1. low-density a-InGaZnO4 (ρ = 4.75 g/cm³), Zn atom (bonded to 4 O; 3.08 Å from the defect) at an O vacancy (charge 0; the missing O was bonded to 1 In and 3 Zn; nearest metals Zn at 1.6 Å, In at 1.6 Å, Zn at 2.3 Å, Zn at 3.0 Å and Zn at 3.1 Å): r²SCAN (remark: such values missed their lab check; a learned potential made the glass; includes a lasting rearrangement of the glass) QCC C_Q for Zn-67 8.0 MHz, electric field gradient asymmetry parameter 0.42